Computed values

* hexagonal BN (P6̄m2), freestanding sheet, N = 2 layers: PBE hole mass (harmonic mean over directions) 1.131 m_e
* cubic LaY₃Al₄O₁₂ (Im3̄m): r2SCAN hole mass (harmonic mean over directions) 0.797 m_e, highest zone-centre vibration of the computed cell 813.8 cm⁻¹